HSEsol gives TiAgAl2 in #123 a density of states within about 0.4 eV of the Fermi energy of 0.359 states/eV per atom.
GAM predicts that Ba6Mo3WO18 in #146 has a directionally averaged hole effective mass (harmonic mean) of 6.867 m_0.